Sn5TeS4 in C2/m was studied in r2SCAN+rVV10, where its Fermi-level DOS projected onto Sn 5s orbitals (per eV per Sn atom) equals 0.001, its Fermi-level DOS projected onto Sn 5p orbitals (per eV per Sn atom) equals 0.004, its Fermi-level DOS projected onto Te 5s orbitals (per eV per Te atom) equals 0.001, its Fermi-level DOS projected onto Te 5p orbitals (per eV per Te atom) equals 0.001 and its Fermi-level DOS projected onto S 3p orbitals (per eV per S atom) equals 0.001.

rhombohedral ZnCu2La in R-3m was studied in r²SCAN, where its Fermi-level DOS projected onto La 5d orbitals (per eV per La atom) equals 1.29, its Fermi-level DOS projected onto La 4f orbitals (per eV per La atom) equals 0.13, its Fermi-level DOS projected onto Cu 3d orbitals (per eV per Cu atom) equals 0.090 and its Fermi-level DOS projected onto Zn 3d orbitals (per eV per Zn atom) equals 0.010.

cubic WV4Hf in F-43m was studied in r²SCAN, where its absorption cross section per unit volume of a small sphere in water from 400 to 700 nm equals 9.6 μm²/μm³ and its absorption cross section per unit volume of a small sphere in water from 700 to 1350 nm equals 3.1 μm²/μm³.

Within r2SCAN+rVV10, C15H9ClN4O in P-1 is found to have a calculated VBM–CBM gap of 2.0 eV.